{"formula": "La3LuW6O24", "sg": "P1", "xc": "DFT-PBEsol", "heat of formation [eV/atom]": -2.7}
{"formula": "triclinic Hf2Ti2N3", "sg": "#2", "xc": "HSEsol", "mean density of states in a window of roughly ±0.4 eV centred on EF [states/eV per atom]": 0.334}
{"formula": "orthorhombic Y5Co2Cu", "sg": "#69", "case": "neutral boron interstitial defect (B_i), 32-atom cell, from the pure elements", "xc": "MS-B86bl", "remark": "doubtful: it includes the strain energy of another functional's geometry", "energy of formation [eV]": 0.3}
{"formula": "orthorhombic NbV5IrAu", "sg": "#25", "xc": "PET-OMat-S (machine-learned potential)", "volume per atom [Å^3/atom]": 15}